transition-state theory on PBEsol with r²SCAN+rVV10's prefactor predicts that a single Ru adatom on the Cu(100) surface whose outermost layer is one-quarter Ni (remark: not checked against measurements; the added element's arrangement is assumed; the prefactor is assumed, and may be tenfold off) has an exchange frequency per pathway with a surface atom at 25 °C of 9.9 s⁻¹, an exchange frequency per pathway with a surface atom at 100 °C of 2200 s⁻¹, an exchange frequency per pathway with a surface atom at 250 °C of 1e+06 s⁻¹ and an exchange frequency per pathway with a surface atom at 400 °C of 3e+07 s⁻¹.
transition-state theory on r²SCAN+rVV10 predicts that a W self-adatom on W(110) with 25 at.% Ni in the outermost layer (remark: not checked against measurements; the added element's arrangement is assumed; the prefactor is assumed, and may be tenfold off) has an exchange frequency per pathway with a surface atom at 25 °C of 6.5e-16 s⁻¹, an exchange frequency per pathway with a surface atom at 100 °C of 2.3e-10 s⁻¹, an exchange frequency per pathway with a surface atom at 250 °C of 0.00049 s⁻¹ and an exchange frequency per pathway with a surface atom at 400 °C of 1.6 s⁻¹.
transition-state theory on PBEsol with r²SCAN+rVV10's prefactor gives a single Cu adatom on the Ta(110) surface whose outermost layer is one-quarter Pb (remark: not checked against measurements; the added element's arrangement is assumed; the prefactor is assumed, and may be tenfold off) an exchange frequency per pathway with a surface atom at 25 °C of 0.014 s⁻¹, an exchange frequency per pathway with a surface atom at 100 °C of 11 s⁻¹, an exchange frequency per pathway with a surface atom at 250 °C of 20000 s⁻¹ and an exchange frequency per pathway with a surface atom at 400 °C of 1.3e+06 s⁻¹.
transition-state theory on RPBE predicts that a Co self-adatom on Co(0001) with 25 at.% In in the outermost layer (remark: not checked against measurements; the adatom is metastable, as it's lower once it enters or rearranges the surface; the added element's arrangement is assumed; the prefactor is assumed, and may be tenfold off) has an exchange frequency per pathway with a surface atom at 25 °C of 6.1e-11 s⁻¹, an exchange frequency per pathway with a surface atom at 100 °C of 2.3e-06 s⁻¹, an exchange frequency per pathway with a surface atom at 250 °C of 0.38 s⁻¹ and an exchange frequency per pathway with a surface atom at 400 °C of 300 s⁻¹.
transition-state theory on PBEsol gives a Si adatom on Ti(0001) (remark: the same calculation in r2SCAN+rVV10 missed its lab check on barriers; the search for paths was incomplete; a saddle lies slightly off the traced path; the program warned about an electronic state; the prefactor is assumed, and may be tenfold off) an exchange frequency per pathway with a surface atom at 25 °C of 39000 s⁻¹, an exchange frequency per pathway with a surface atom at 100 °C of 1.7e+06 s⁻¹, an exchange frequency per pathway with a surface atom at 250 °C of 1.3e+08 s⁻¹ and an exchange frequency per pathway with a surface atom at 400 °C of 1.4e+09 s⁻¹.
transition-state theory on RPBE with r²SCAN+rVV10's prefactor predicts that a single W adatom on Rh(100) (remark: the same calculation in r2SCAN+rVV10 missed its lab check on barriers; the adatom is metastable, as it's lower once it enters or rearranges the surface; the prefactor is assumed, and may be tenfold off) has an exchange frequency per pathway with a surface atom at 25 °C of 16 s⁻¹, an exchange frequency per pathway with a surface atom at 100 °C of 2800 s⁻¹, an exchange frequency per pathway with a surface atom at 250 °C of 1e+06 s⁻¹ and an exchange frequency per pathway with a surface atom at 400 °C of 2.6e+07 s⁻¹.
transition-state theory on PBEsol predicts that a Cu adatom on Mo(100) (remark: the same calculation in r2SCAN+rVV10 missed its lab check on barriers; probably depends on the cell's size; the prefactor is assumed, and may be tenfold off) has an exchange frequency per pathway with a surface atom at 25 °C of 4.1e-07 s⁻¹, an exchange frequency per pathway with a surface atom at 100 °C of 0.0027 s⁻¹, an exchange frequency per pathway with a surface atom at 250 °C of 61 s⁻¹ and an exchange frequency per pathway with a surface atom at 400 °C of 16000 s⁻¹.
transition-state theory on PBEsol with r²SCAN+rVV10's prefactor gives a single Co adatom on Al(111) (remark: the same calculation in r2SCAN+rVV10 missed its lab check on barriers; functionals disagree on its spin; the prefactor is assumed, and may be tenfold off; only a scale, as the barrier is under 3 kT) an exchange frequency per pathway with a surface atom at 100 °C of 1.9e+11 s⁻¹, an exchange frequency per pathway with a surface atom at 250 °C of 4.5e+11 s⁻¹ and an exchange frequency per pathway with a surface atom at 400 °C of 7.2e+11 s⁻¹.
transition-state theory on RPBE with PBEsol's prefactor gives a single Pd adatom on Pd(100) (remark: the same calculation in r2SCAN+rVV10 missed its lab check on barriers; the slab's magnetism may be an artefact; the prefactor is assumed, and may be tenfold off) an exchange frequency per pathway with a surface atom at 25 °C of 0.016 s⁻¹, an exchange frequency per pathway with a surface atom at 100 °C of 12 s⁻¹, an exchange frequency per pathway with a surface atom at 250 °C of 22000 s⁻¹ and an exchange frequency per pathway with a surface atom at 400 °C of 1.4e+06 s⁻¹.
transition-state theory on r²SCAN+rVV10 predicts that a single Fe adatom on Fe(100) (remark: this method missed its lab check on barriers; the prefactor is assumed, and may be tenfold off) has an exchange frequency per pathway with a surface atom at 25 °C of 2.9e-12 s⁻¹, an exchange frequency per pathway with a surface atom at 100 °C of 2.9e-07 s⁻¹, an exchange frequency per pathway with a surface atom at 250 °C of 0.15 s⁻¹ and an exchange frequency per pathway with a surface atom at 400 °C of 240 s⁻¹.
transition-state theory on PBEsol gives a Ru self-adatom on Ru(0001) with 25 at.% Ge in the outermost layer (remark: not checked against measurements; the added element's arrangement is assumed; the prefactor is assumed, and may be tenfold off) an exchange frequency per pathway with a surface atom at 25 °C of 1.3 s⁻¹, an exchange frequency per pathway with a surface atom at 100 °C of 420 s⁻¹, an exchange frequency per pathway with a surface atom at 250 °C of 310000 s⁻¹ and an exchange frequency per pathway with a surface atom at 400 °C of 1.2e+07 s⁻¹.
transition-state theory on PBEsol with r²SCAN+rVV10's prefactor predicts that a Mo adatom on Au(111) (remark: the same calculation in r2SCAN+rVV10 missed its lab check on barriers; the prefactor is assumed, and may be tenfold off) has an exchange frequency per pathway with a surface atom at 25 °C of 90 s⁻¹, an exchange frequency per pathway with a surface atom at 100 °C of 10000 s⁻¹, an exchange frequency per pathway with a surface atom at 250 °C of 2.4e+06 s⁻¹ and an exchange frequency per pathway with a surface atom at 400 °C of 4.9e+07 s⁻¹.
transition-state theory on RPBE with r²SCAN+rVV10's prefactor gives an isolated Cu adatom on 2 ML of pseudomorphic Cu on Ir(111) (remark: not checked against measurements; the added element's arrangement is assumed; the prefactor is assumed, and may be tenfold off) an exchange frequency per pathway with a surface atom at 25 °C of 0.12 s⁻¹, an exchange frequency per pathway with a surface atom at 100 °C of 55 s⁻¹, an exchange frequency per pathway with a surface atom at 250 °C of 60000 s⁻¹ and an exchange frequency per pathway with a surface atom at 400 °C of 2.9e+06 s⁻¹.